Simulation summary

Calculations on Ta diffusion along the Σ5 (210)[001] symmetric tilt grain boundary in bcc Mo with RPBE (remark: the same calculation in r2SCAN missed its lab check; may depend on the cell's width) yield a migration barrier of the Ta_Mo–V_Mo complex in the [001] direction of 2.02 eV, a migration barrier of the Ta_Mo–V_Mo complex in the [1$\bar{2}$0] direction of 3.05 eV and a tantalum interstitial or interstitialcy migration barrier in the [1$\bar{2}$0] direction of 2.41 eV.